formula; symmetry; functional; remark; highest-frequency Γ mode without LO–TO splitting [1/cm]
MoSiC2; P63mc; PET-OMat-S (machine-learned potential); without LO-TO splitting; 782